Ca$_{5}$BiPO$_{2}$ (Cm) by mBEEF => volume 24 Å³ per atom